Calculated properties

compound, space group, case, method, remark, result
Ca2Ir2In, "P4/mbm, No. 127", -, GGA-PBEsol, -, volume 21.3 Å³/atom
Pt7Ag6, "R-3m, No. 166", "(10-11)-oriented surface, 13.5 Å thick film", HISS, -, work function 4.71 eV
full-Heusler Co2FeSi, -, "substitutional niobium impurity at the iron site (Nb(Fe)), substitution level 1/8", MVS, doubtful, spin polarisation near the Fermi level 23.06 %
Sc3IrO, "Cmcm, No. 63", -, HISS, -, density of states within about 0.4 eV of the Fermi level 0.475 states/eV per atom
Fe5Ni6Cu, "Cmmm, No. 65", "(010)-oriented surface, 10.5 Å thick film", GGA-PBEsol, -, work function 4.79 eV
FePd2Ni6, C2/m, "(100) surface, 10.2 Å film", r²SCAN, -, work function 4.51 eV
Pt2Te3, C2/m, "Zn substituting for Pt (next to 6 Te), 1 in 12", r²SCAN, -, lattice constant a 6.969 Å; lattice constant b 4.023 Å; lattice constant c 17.97 Å; mean distance from the doped site to its 6 nearest neighbours 2.792 Å; change in volume per atom 0.483 %
Hf3ZrS5Te3, P3m1, "Br substituting for Te (site 3 of 3), 1 in 12", r²SCAN, -, density of states within about 0.4 eV of the Fermi level 0.270 states/eV per atom